gaseous GeCl3(NSi2H6)⁻, doublet, anion of: trichloro(disilylamino)germane; ωB97X-D3(BJ); shortest central atom–ligand distance d(Ge–Cl) 2.221 Å; longest Ge–Cl distance from the central atom to a ligand 2.364 Å; Ge-N internuclear distance 1.861 Å; smallest angle between two Ge–Cl bonds at the same Ge atom 100 deg; max. bond angle Cl-Ge-Cl 154 deg; smallest ∠(Cl–Ge–N) 95 deg
gaseous GeCl3(Me-amd)⁺, doublet, cation of: trichloro(N,N'-dimethylacetamidinato)germane; ωB97X-D3(BJ); shortest central atom–ligand distance d(Ge–Cl) 2.093 Å; longest Ge–Cl distance from the central atom to a ligand 2.108 Å; shortest central atom–ligand distance d(Ge–N) 1.961 Å; longest Ge–N distance from the central atom to a ligand 2.577 Å; smallest angle between two Ge–Cl bonds at the same Ge atom 107 deg; max. bond angle Cl-Ge-Cl 118 deg
gaseous GeCl2(NH2)⁻, singlet, anion of: amidodichlorogermanium; ωB97X-D3(BJ); shortest central atom–ligand distance d(Ge–Cl) 2.310 Å; longest Ge–Cl distance from the central atom to a ligand 2.369 Å; Ge-N internuclear distance 1.898 Å; bond angle ∠(Cl–Ge–Cl) 97 deg; smallest ∠(Cl–Ge–N) 93 deg; largest chlorine–germanium–nitrogen bond angle 98 deg
gaseous GeCl2(OMe2), name: dichloro(dimethyl ether)germanium; ωB97X-D3(BJ); shortest central atom–ligand distance d(Ge–Cl) 2.211 Å; longest Ge–Cl distance from the central atom to a ligand 2.228 Å; Ge-O internuclear distance 2.195 Å; bond angle ∠(Cl–Ge–Cl) 99 deg; smallest ∠(Cl–Ge–O) 89 deg; largest chlorine–germanium–oxygen bond angle 92 deg
gaseous GeCl2(thf), name: dichloro(tetrahydrofuran)germanium; ωB97X-D3(BJ); shortest central atom–ligand distance d(Ge–Cl) 2.215 Å; longest Ge–Cl distance from the central atom to a ligand 2.241 Å; Ge-O internuclear distance 2.140 Å; bond angle ∠(Cl–Ge–Cl) 99 deg; smallest ∠(Cl–Ge–O) 89 deg; largest chlorine–germanium–oxygen bond angle 91 deg
gaseous GeCl3(O2CH)⁻, doublet, anion of: trichloro(formato)germane; ωB97X-D3(BJ); shortest central atom–ligand distance d(Ge–Cl) 2.211 Å; longest Ge–Cl distance from the central atom to a ligand 2.336 Å; shortest central atom–ligand distance d(Ge–O) 1.875 Å; longest Ge–O distance from the central atom to a ligand 2.931 Å; smallest angle between two Ge–Cl bonds at the same Ge atom 100 deg; max. bond angle Cl-Ge-Cl 157 deg
gaseous GeCl3(dmae)⁺, doublet, rearranged, cation of: trichloro(2-dimethylaminoethoxy)germane; ωB97X-D3(BJ); shortest Ge–Cl distance 2.083 Å; Ge-O internuclear distance 1.770 Å; Ge-N internuclear distance 4.094 Å
gaseous GeCl2(NEtMe)⁻, singlet, anion of: dichloro(ethylmethylamido)germanium; ωB97X-D3(BJ); shortest central atom–ligand distance d(Ge–Cl) 2.309 Å; longest Ge–Cl distance from the central atom to a ligand 2.361 Å; Ge-N internuclear distance 1.889 Å; bond angle ∠(Cl–Ge–Cl) 95 deg; smallest ∠(Cl–Ge–N) 96 deg; largest chlorine–germanium–nitrogen bond angle 98 deg
gaseous GeCl3(OiPr), name: trichloro(isopropoxy)germane; ωB97X-D3(BJ); shortest central atom–ligand distance d(Ge–Cl) 2.104 Å; longest Ge–Cl distance from the central atom to a ligand 2.121 Å; Ge-O internuclear distance 1.735 Å; smallest angle between two Ge–Cl bonds at the same Ge atom 107 deg; max. bond angle Cl-Ge-Cl 110 deg; smallest ∠(Cl–Ge–O) 108 deg